Simulation summary

We ran DFT (LDA) on the Ti-Ta-Co compound TiTaCo6 (space group P4/mmm) (+1.12% shear deformation between [110] and [001]) and found that its nearest-neighbor distance averaged over all atoms is 2.467 angstrom, its smallest first-neighbour distance of tantalum is 2.495 angstrom and its longest Ta bond length in the first coordination shell is 2.525 angstrom.
We ran DFT-PBE on RbKLa2Te4 (space group C2/m) (+1% uniaxial strain along [001]) and found that its ΔE vs. the undeformed cell is 0.435 meV atom⁻¹ and its σ (uniaxial, tension positive) is 0.356 GPa.
When Si2C3 (space group R3m) is calculated with vdW-DF, the N(E) within ~0.2 eV of EF is 0.123 states/eV per atom.
We ran CHGNet 0.3.0+D3(BJ) (machine-learned potential) on ordered Mg0.5Hg0.5I2 (space group P-4m2) (ε_biax = +1.5% in the (001) plane) and found that its volume per atom is 39.2 A^3/atom.